Within PBE0@PBE, HfZrO4 (P21/c) is found to have a calculated band gap of 6.5 eV. Within PBE+D3(BJ), LaLuAl2O6 (R32) (+2% biaxial strain in the (0001) plane) is found to have a calculated band gap of 4.8 eV. 6H-ZnS (-1.5% uniaxial strain along [0001]) was studied in HSE06@PBE, where its calculated band gap equals 3.2 eV. Experimentally, unstrained ZnS (6H, P63mc) has a band gap of 3.84 eV. Within PBE0@PBE, Mg$_2$CdZnSe$_4$ (Pm) (-1% uniaxial strain along [100]) is found to have a calculated band gap of 3.2 eV. In3AlAs4 (R3m) (-0.8% biaxial strain in the (0001) plane) was studied in PBE+D3(BJ), where its calculated band gap equals 0.0 eV. NaBBr4 (Cmcm) was studied in r²SCAN+D3(BJ), where its calculated band gap equals 4.9 eV. ordered Ge$_{0.875}$Si$_{0.125}$ (P3m1) (+3% biaxial strain in the (0001) plane, other dimensions held) was studied in DFT-PBEsol, where its calculated band gap equals 0.0 eV. LaScB$_2$O$_6$ (R$\bar{3}$) (+0.75% uniaxial strain along [11-20]) was studied in PBE0, where its calculated band gap equals 7.5 eV.